Simulation summary

We ran DFT-LDA on the Zr-Cu-Ag compound ZrCuAg [#129] and found that its enthalpy of formation is -0.04 eV per atom. We ran OFR2 on the Ca-Hg-Ni compound CaHgNi4 [#216] and found that its enthalpy of formation is -0.10 eV per atom. When the Sc-Mo-Zn compound Sc2MoZn5 [#107] is calculated with r²SCAN+rVV10, the enthalpy of formation is -0.15 eV per atom. When the potassium rubidium thallium iodide K2RbTlI4 [#10] is calculated with rSCAN (remark: doubtful: it includes the strain energy of another functional's geometry), the enthalpy of formation is -1.56 eV per atom. When the barium copper aluminum sulfide BaCu2AlS4 [#121] is calculated with optB88-vdW (remark: doubtful: it includes the strain energy of another functional's geometry), the enthalpy of formation is -1.18 eV per atom. We ran r2SCAN meta-GGA on the lanthanum cobalt nickel selenide La2CoNiSe6 [#148] and found that its enthalpy of formation is -1.18 eV per atom. When the In-Zn compound InZn [#227] is calculated with DFT (PBEsol), the enthalpy of formation is 0.20 eV per atom. We ran DFT-LDA on Cd2SeTe [#129] and found that its enthalpy of formation is -0.33 eV per atom. When the Ba-Ca-Bi compound Ba2CaBi2 [#164] is calculated with HSE06 hybrid DFT, the enthalpy of formation is -1.00 eV per atom. When KPSSe2 [#71] is calculated with TM, the enthalpy of formation is -0.60 eV per atom. When CsKPdICl3 [Pm] is calculated with HSE06 hybrid DFT, the enthalpy of formation is -1.47 eV per atom. We ran DFT (PBEsol) on Ca4IrRhAg2N2 [#139] and found that its enthalpy of formation is -0.59 eV per atom. We ran DFT (PBEsol) on BeHg2Se3 [Cmc21] and found that its enthalpy of formation is -0.38 eV per atom. We ran BEEF-vdW on Mo3SnS7Se [#156] and found that its enthalpy of formation is -0.60 eV per atom. We ran r2SCAN meta-GGA on the calcium cadmium phosphide CaCd5P4 [#164] and found that its enthalpy of formation is -0.39 eV per atom. We ran SOGGA on Al5P3As2 [#119] and found that its enthalpy of formation is -0.42 eV per atom. When Ta2MoC2Si [#107] is calculated with rev-vdW-DF2 (remark: doubtful: it includes the strain energy of another functional's geometry), the enthalpy of formation is -0.21 eV per atom. When RbIO3 [Pmn21] is calculated with r2SCAN meta-GGA, the enthalpy of formation is -1.05 eV per atom. When the Li-Cu compound Li5Cu3 [#123] is calculated with PET-OMAD-S (machine-learned potential), the enthalpy of formation is 0.03 eV per atom. When the strontium calcium silicide SrCaSi [#131] is calculated with DFT (PBEsol), the enthalpy of formation is -0.38 eV per atom. When Ba2Sr2ZnCd [Amm2] is calculated with vdW-DF-C09, the enthalpy of formation is -0.14 eV per atom. When Ti3AlN2 [P63/mmc] is calculated with AM05 (remark: doubtful: it includes the strain energy of another functional's geometry), the enthalpy of formation is -1.45 eV per atom. When In3AuO6 [P-1] is calculated with r2SCAN meta-GGA, the enthalpy of formation is -1.40 eV per atom. When BaSrZr2O6 [Imm2] is calculated with DFT (PBEsol), the enthalpy of formation is -3.37 eV per atom.